Calculated properties

r²SCAN predicts that monoclinic Hf₃CuBi (#12) has a ρλ along the worst axis of 40.8 ×10⁻¹⁶ Ω m². r²SCAN gives trigonal NiPdBi₂ (#164) a ρλ along the worst axis of 12.6 ×10⁻¹⁶ Ω m². r²SCAN gives Ba2Au15In2 (R-3m) a ρλ along the worst axis of 23.4 ×10⁻¹⁶ Ω m². r²SCAN gives Ca2Co3Ga9 (C2/c) a ρλ along the worst axis of 61.8 ×10⁻¹⁶ Ω m².